Calculated properties

La2Ni3PtGe4 [P-4m2] / r2SCAN / C11 208 GPa / C12 58.4 GPa / C13 104 GPa / C33 176 GPa / C44 78.0 GPa / C66 32.7 GPa
La3BiN [P63/mmc] / r2SCAN+rVV10 / C11 97.1 GPa / C12 52.2 GPa / C13 30.1 GPa / C33 111 GPa / C44 29.7 GPa